Calculated properties

crystal & space group & system & theory & remark & result \\
\hline
MgYGaGe2 & P3m1 & - & MACE-MPA-0 (machine-learned potential) & without LO-TO splitting & top zone-centre optical mode 260 cm⁻¹ \\
SrMgSb & I4/mmm & - & PBEsol & - & modulus of rigidity (Hill average) 28.15 GPa; Young's modulus (Voigt–Reuss–Hill average) 68.77 GPa; elastic modulus C$_{11}$ 76.07 GPa; elastic modulus C$_{12}$ 37.73 GPa; elastic modulus C$_{13}$ 14.55 GPa; elastic modulus C$_{33}$ 85.59 GPa \\
CdGaAsSe & R3m & with the lattice vectors of CdInAsSe & PBEsol & - & softest optical mode frequency at q = 0 (negative if unstable) 49.59 cm⁻¹ \\
Al$_2$Sc$_2$Zr & I4/mmm & - & r2SCAN & - & calculated band gap E$_g$ 0.00 eV \\
Ba$_2$PdCuAl$_6$ & R$\bar{3}$m & - & LDA & - & near-Fermi-level density of states (DOS, window half-width ≈ 0.2 eV) 0.300 states/eV per atom \\
WMo$_2$S$_5$Te & Cm & - & rVV10 & - & electron band mass 0.68 mₑ \\
InGaAlSb$_2$As & Cc & - & HSE06 & - & calculated band gap E$_g$ 1.10 eV \\
FrRb$_2$Ag$_3$P$_2$ & R$\bar{3}$m & - & PBEsol & - & softest optical mode frequency at q = 0 (negative if unstable) 42.25 cm⁻¹ \\
ordered Ba$_2$Sb$_{0.75}$P$_{0.25}$ & Amm2 & - & HSE06 & - & maximum phonon frequency at Γ (simulation cell) 158.1 cm⁻¹ \\
Ba$_2$Sr$_2$Cu & P4/mmm & - & PBEsol & - & bulk modulus B 16 GPa \\
ScZrRuPt & F$\bar{4}$3m & biaxially strained by +1% in the (001) plane & r2SCAN & doubtful & strain energy per atom -0.564 meV atom⁻¹ \\
Y2Ag2Se3S & Cm & at 2 GPa & r2SCAN & - & mean atomic volume 24.4 Å³/atom \\